Calculations on an O atom (of a hydroxyl; neighbours Zn at 1.96 Å (which has 4 O), Zn at 2.10 Å (4 O), Zn at 2.20 Å (5 O); H at 0.966 Å; 0.97 Å from the defect) at interstitial H (charge -1; as a hydroxyl; nearest metals Zn at 2.5 Å, Zn at 2.5 Å, Zn at 2.7 Å, Zn at 3.2 Å and Zn at 3.6 Å) in a-InGaZnO$_4$ (low density, 5.53 g/cc) with HSE06 on r2SCAN geometries (remark: such values missed their lab check; a learned potential made the glass; it may ionize in a larger cell; metals trap two of the electrons, and in HSE06 such forms are almost never as stable as charge +1; includes a lasting rearrangement of the glass) yield a ¹⁷O quadrupole coupling C_Q (eQV_zz/h) of -6.82 MHz and a quadrupolar asymmetry of 0.09.